First-principles data

r2SCAN molecular dynamics gives the recoil ejection of Si from the surface of bare Si(111), with adatoms and rest atoms (2×2) (kick along the outward normal to the Si atom, which has 3 Si-Si bonds to the surface and lies 0.70 Å below the highest atom, 1.54 nm² cell at 0 K, one trajectory after a recoil of 7.681 eV) a rise of the Si (at 7.55 fs) of 0.54 Å, a rise of the Si (at 16 fs) of 1.07 Å, a rise of the Si (at 24.59 fs) of 1.51 Å, a rise of the Si (at 38.27 fs) of 2.03 Å, a rise of the Si (at 57.26 fs) of 2.56 Å and a rise of the Si (at 80.94 fs) of 3.05 Å.
ωB97M-V//r2SCAN+rVV10 predicts that SiMe3Cl adsorbed on bare monoclinic ZrO2(-111) (coverage 0.75 per nm², reacted: split into SiC3H9 (on O) and Cl (on Zr), 1 Si-Cl bond opened) (remark: not checked against measurements; other products may be lower) has a reactive adsorption energy from the gas (negative if exothermic) of -2.64 eV.
DFT-HSE06 gives Cu substituting for Ti in tetragonal TiSrO3 [I4/mcm] (charge -2, spin 1/2, about C1 symmetry, nucleus: O with 1 Ti at 1.81 Å, 1 Cu at 2.10 Å and 4 Sr at 2.59 to 2.87 Å, 2.1 Å from the atom with the most spin, mean of 2 alike) (remark: some of the distortion may be the host's own) an isotropic ¹⁷O hyperfine coupling a of -7.25 MHz, an axial ¹⁷O hyperfine coupling b (A∥ = a + 2b) of -2.55 MHz, a quadrupole coupling eQVzz/h of ¹⁷O of -0.45 MHz, a field-gradient asymmetry η of 0.60, a net spin on the atom (in its Voronoi cell) of 0.009 electrons and a net s spin on the atom (in its PAW sphere) of 0.001 electrons.
harmonic transition-state theory on optB88-vdW//rev-vdW-DF2 predicts that the reaction Rh(C2H4)2(Cp)* → Rh(C2H4)(Cp)* + C2H4* on Si-terminated MnP-type RhSi(011) (axes b < a < c) (remark: the same calculation in rev-vdW-DF2 missed its lab check on barriers) has a log10 of the forward rate constant in s⁻¹ (200 °C) of 10.0, a log10 of the forward rate constant in s⁻¹ (300 °C) of 10.8, a log10 of the forward rate constant in s⁻¹ (400 °C) of 11.3, a log10 of the backward rate constant in s⁻¹ (300 °C, per site at unit coverages) of -3.6 and a log10 of the reaction probability per collision from the gas (300 °C) of 0.0.
DFT-r2SCAN predicts that layered hexagonal (held flat) AlN with Mg on 25% of the cation sites and Ta on 12.5% of the cation sites (clamped to the wurtzite phase's (0001) plane at +2% biaxial strain, one quasi-random Al30Mg12Ta6N48 cell) (remark: not checked against measurements) has a lattice constant a of 3.286 Å and a lattice constant c of 4.383 Å.
DFT-PBEsol predicts that a pseudomorphic Co overlayer on Al(110) (remark: the same calculation in r2SCAN+rVV10 missed its lab check on wetting; two layers have merged into one denser, buckled layer; a layer relaxed to another structure in this method; includes a change of the substrate itself; a form with a torn or sheared substrate is lower) has an energy to add 3 monolayers together from the unstrained bulk metal, per cell with one atom in each of 0.41 eV.
DFT-r2SCAN predicts that a metal with a share of the trapped electrons at an O vacancy (charge 0) in InGaZnO4 in the amorphous state (remark: such values missed their lab check; a learned potential made the glass; some sites may ionize in a larger cell; some sites include a lasting rearrangement of the glass) has a size of the quadrupole coupling C_Q of ⁷¹Ga (mean over the 7 sites where it's bonded to 4 O) of 20.0 MHz.
DD-r2SCAN gives the complex formed by N substituting for O and B substituting for Mg in MgO (lowest-energy structure taken separately for each charge) (remark: not checked against measurements) a lowest principal value of the elastic dipole (positive if it expands the crystal) (charge 0) of -0.6 eV, a middle principal value of the elastic dipole (positive if it expands the crystal) (charge 0) of 1.5 eV and a highest principal value of the elastic dipole (positive if it expands the crystal) (charge 0) of 8.9 eV.
HSE06-D3(BJ)//r2SCAN+rVV10 predicts that the reaction O-[C4H11Si]* + MoCl5 → O-MoCl4* + [C4H11Si]Cl at a full inhibitor layer of butylsilane (bound by SiH3(nBu) + H* → SiC4H11* + H2; 2.7 per nm²) on a-Al2O3 with a surface OH coverage of 7.2 per nm² (lateral cell area: 1.11 nm²) (remark: not checked against measurements; one patch of a glass that a learned potential made; the separated products may be too high; the slab has a lower form) has a reaction energy (from the separated reactants to the separated products) of -0.73 eV.
LAK on r2SCAN geometries gives an O atom (bonded to 3 In; 3.69 Å from the defect) at an O vacancy (charge 0; the missing O was bonded to 3 In; nearest metals In at 1.4 Å, In at 2.1 Å, In at 2.2 Å, In at 3.2 Å and In at 3.6 Å) in amorphous oxide with a metal composition of In:Ga:Zn = 10:1:1 (remark: such values missed their lab check; a learned potential made the glass) a quadrupole coupling C_Q of ¹⁷O of 3.91 MHz.
r2SCAN+rVV10 predicts that zinc-doped wurtzite BeO (33.3% of cation sites) (relaxed lattice parameters and positions (zero stress), one Be32Zn16O48 SQS, no configurational averaging) has a mean Bader charge of Be of 1.76 e, a mean Bader charge of Zn of 1.29 e and a mean Bader charge of O of -1.60 e.
DD-RSH-CAM predicts that an interstitial Ta atom in CuAu-I AlGaAs2 (alloy with an ordered atomic arrangement) (remark: a lower state may be missing; this method missed its lab check) has a highest stable charge of 2 e and a lowest stable charge of -1 e.
r2SCAN molecular dynamics gives the recoil ejection of GeCl from the surface of Ge(100)-2×1 fully covered by Cl-Ge-Ge-Cl dimers (GeCl with 3 Ge-Ge bonds to the surface given 6.496 eV of translational energy straight out along the normal, its Ge starting 2.03 Å under the highest atom, single run in a 1.28 nm² cell at 0 K) a gain in potential energy (at 15.89 fs) of 0.78 eV, a gain in potential energy (at 32.88 fs) of 2.24 eV, a gain in potential energy (at 52.23 fs) of 3.22 eV, a gain in potential energy (at 79.9 fs) of 3.59 eV, a gain in potential energy (at 106.51 fs) of 3.82 eV and a gain in potential energy (at 133.06 fs) of 4.12 eV.
transition-state theory on r2SCAN-D4//PBE0-D3(BJ) gives the gas-phase reaction CrCp2 + H2O → CrCp(OH) + CpH (remark: not checked against measurements; the saddle lies below the separated products; a ground state's spin is unsure; the products need a change of spin; the barrier from the reactants' complex may be much higher) a log10 of the rate per molecule in s⁻¹ under 100 Pa of the co-reactant (200 °C) of -9.5, a log10 of the rate per molecule in s⁻¹ under 100 Pa of the co-reactant (300 °C) of -7.4 and a log10 of the rate per molecule in s⁻¹ under 100 Pa of the co-reactant (400 °C) of -5.9.
DLPNO-CCSD(T)/CBS//B3LYP-D4 plus ωB97M-V/SMD solvation gives the aqueous reaction Si(CH3)3(OSiH3) + HCl → SiCl(CH3)3 + SiH3(OH) (undissociated molecules at 1 mol/L in pure water, no explicit solvent) (remark: checked against only a few measurements) a Gibbs energy of reaction at 25 °C of -5.5 kJ/mol.
PBEsol ΔSCF on HSE06 geometries gives an Al atom (bonded to 4 O at 1.73 to 1.85 Å; 2.0 Å from the defect's centre; 1.4 Å into the amorphous Al2O3 from the interface) at an O vacancy (charge +2; 0.5 Å into the amorphous Al2O3 from the interface) in a stack of a-HfO2 on a-Al2O3 (remark: atoms' shifts narrowly missed their lab check; one small model of the interface; includes a wider rearrangement of the stack; the frozen core made Al's shifts 12% off in test molecules) a core-level Al 2p binding-energy shift (relative to the same atom without the defect) of 0.94 eV, an initial-state part of the Al 2p shift (relative to the same atom without the defect) of 0.97 eV and a final-state (screening) part of the Al 2p shift (relative to the same atom without the defect) of -0.03 eV.
harmonic transition-state theory on rev-vdW-DF2 predicts that the reaction HCN* → CN* + H* on Al/Sc-terminated Al3Sc(111) (remark: this method missed its lab check on barriers) has a log10 of the forward rate constant in s⁻¹ (200 °C) of 3.1, a log10 of the forward rate constant in s⁻¹ (300 °C) of 4.9, a log10 of the forward rate constant in s⁻¹ (400 °C) of 6.2 and a log10 of the reaction probability per collision from the gas (300 °C) of 0.0.
DFT-HSE06 predicts that Lu5Si3C [P63/mcm] (DFT-r2SCAN optimised crystal structure) has a product ρλ of resistivity and mean free path (constant mean free path, along a) of 53.7 ×10⁻¹⁶ Ω m², a product ρλ of resistivity and mean free path (constant mean free path, along c) of 14.9 ×10⁻¹⁶ Ω m² and a product ρλ of resistivity and mean free path (constant mean free path, from the conductivity's mean over directions) of 28.8 ×10⁻¹⁶ Ω m².
r2SCAN+rVV10//rev-vdW-DF2 gives the Ru(10-11) surface step *Ru(acac)2 + *O → *Ru(CH3C(O)CHC(CH2)O)(acac) + *OH (acac: acetylacetonate) (remark: the same calculation in rev-vdW-DF2 missed its lab check) an activation barrier from the separately adsorbed reactants of 1.05 eV.
transition-state theory on r2SCAN+rVV10 gives tricarbonyl(1,3-cyclohexadiene)ruthenium adsorbed on a full inhibitor layer of acetic acid (bound by AcOH + OH* → C2H3O2* + H2O; 3.4 per nm²) on a-SiO2 with a surface OH coverage of 4.1 per nm² (1.45 nm² slab cell, gas phase at 10 Pa) (remark: not checked against measurements; one patch of a glass that a learned potential made; the slab has a lower form; with estimated vibrations) a log10 of the equilibrium fractional coverage by the intact molecule, ignoring reactions (250 °C) of -7.9.
optB88-vdW//rev-vdW-DF2 gives the net ALD reaction Mo(CO)6(g) + 4 SiH3Cl(g) → MoSi2(s) + 6 H2(g) + 6 CO(g) + 2 SiCl2(g) (remark: this method missed its lab check, putting depositions too far uphill) an electronic reaction energy of 6.33 eV, a reaction free energy with each gas at 1 bar (200 °C) of 0.18 eV, a reaction free energy with each gas at 1 bar (300 °C) of -0.97 eV and a reaction free energy with each gas at 1 bar (400 °C) of -2.12 eV.
optB88-vdW//r2SCAN+rVV10 predicts that the reaction Si(nBu)(OH)3 → Si(nBu)(OH)2* + OH* (Si(nBu)(OH)3 = butyltrihydroxysilane) on bare Cu(111) (0.88 nm² cell) (remark: r2SCAN+rVV10 missed its lab check on barriers) has a transition-state energy (relative to the separated reactants) of 0.45 eV.
r2SCAN+rVV10 predicts that an inhibitor layer of C6H6 (bound by C6H6 → C6H5* + ½ H2) on bare W(110) (1.48 nm² cell) (remark: this method missed its lab check on layers' densities and losses) has a reaction energy per added molecule (from 0 to 0.7 per nm²) of -2.03 eV, a reaction energy per added molecule (from 0.7 to 1.3 per nm²) of -2.10 eV, a reaction energy per added molecule (from 1.3 to 2 per nm²) of -2.11 eV, a reaction energy per added molecule (from 2 to 2.7 per nm²) of -1.09 eV and a reaction energy per added molecule (from 2.7 to 3.4 per nm²) of 0.58 eV.
transition-state theory on r2SCAN-D4//PBE0-D3(BJ) gives the gas-phase reaction BMe2(vinyl) → BHMe2 + C2H2 (remark: not checked against measurements) a log10 of the high-pressure rate constant in s⁻¹ (200 °C) of -11.5, a log10 of the high-pressure rate constant in s⁻¹ (300 °C) of -7.2 and a log10 of the high-pressure rate constant in s⁻¹ (400 °C) of -4.1.
r2SCAN+rVV10 gives an antipolar o-Hf0.5Zr0.5O2 (100) film (Pbca, freestanding, 7 cation layers thick) (Miller indices referred to a 10.0 × 5.2 × 5.1 Å cell, alternating Hf and Zr planes, clean surface) (remark: not checked against measurements; the k-mesh can miss a band edge) an ionisation energy (face with the higher vacuum level) of 7.45 eV, an ionisation energy (face with the lower vacuum level) of 7.32 eV, an electron affinity (face with the higher vacuum level) of 3.51 eV, an electron affinity (face with the lower vacuum level) of 3.37 eV and a computed band gap (counting any surface states) of 3.95 eV.
PBEsol ΔSCF on r2SCAN+rVV10 geometries gives a Si atom (bonded to O and 3 C) of intact adsorbed SiMe3(OMe) on (110) surface of molybdenum with a 2×1 superstructure of oxygen in threefold hollows at half-monolayer coverage (θ = 0.89 nm⁻²) (remark: not checked against measurements; at best metastable, as a reacted form is lower; the hole is probably overscreened in this small cell) a core-level Si 2p3/2 binding-energy shift (relative to Si bonded to O and 3 C in gaseous SiMe3(OMe), after adding the adsorbate-free surface's work function) of 0.11 eV.
B3LYP-D4/C-PCM with 12 explicit outer waters gives aqueous [In(C10H12N2O8)(OH)]²⁻ (capped trigonal prismatic, singlet, ligand bound by 2 amine N and 4 carboxyl O; ligand, in any protonation state: ethylenediaminetetraacetate) a mean bond length from In to the ligand's carboxyl O of 2.263 Å, a mean bond length from In to the ligand's amine N of 2.422 Å, a mean bond length from In to hydroxide of 2.118 Å, a number of hydrogen bonds donated to the outer waters of 0.00 and a number of hydrogen bonds accepted from the outer waters of 10.
ωB97M-V//ωB97X-D3(BJ) predicts that the gas-phase dissociative electron attachment e⁻ + ClCN → CN + Cl⁻ (parent molecule: cyanogen chloride) (remark: not checked against measurements) has a thermochemical threshold energy at 0 K of 1.05 eV.
HSE06 on r2SCAN geometries predicts that an O atom (bonded to 3 In; 2.96 Å from the defect) at an O vacancy holding two H (charge +2; as one H on metal and a hydroxyl; the missing O was bonded to 3 In and 1 Ga; nearest metals Ga at 1.8 Å, In at 2.3 Å, In at 2.5 Å, In at 2.5 Å and Ga at 3.6 Å) in amorphous oxide with a metal composition of In:Ga:Zn = 2:1:2 (remark: such values missed their lab check; a learned potential made the glass) has a quadrupole coupling C_Q of ¹⁷O of 5.81 MHz.
HSE06 on r2SCAN geometries gives a Zn atom (bonded to 4 O at 1.90 to 1.99 Å) in amorphous oxide with a metal composition of In:Ga:Zn = 3:1:2 (undefected host, quenched structure no. 6) (remark: such values missed their lab check; a learned potential made the glass; the sign means little, as η is near 1) a quadrupole coupling C_Q of ⁶⁷Zn of -16.1 MHz.
PBE0-D3(BJ)//ωB97X-D3(BJ) gives dissociative electron capture by gaseous MgHCl to give MgCl⁻ and atomic hydrogen (remark: not checked against measurements) a thermochemical threshold energy at 0 K of 1.25 eV.
DFT-r2SCAN gives the fcc Cu(111) / 7 atomic planes of Ta-terminated rock-salt TaN(111) / 3 atomic planes of bcc Ta(110) / fcc Cu(111) junction (listed from the bottom up, matched at 19:13:14:19 surface cells, strained by up to 3.9%, each crystal's close-packed rows turned from the last one's by 10° then 16° then 7°, the two leads aligned) (remark: an idealized interface) an interlayer spacing (between the Ta and the upper Cu) of 2.32 Å and a shortest Ta-Cu distance (between the Ta and the upper Cu) of 2.53 Å.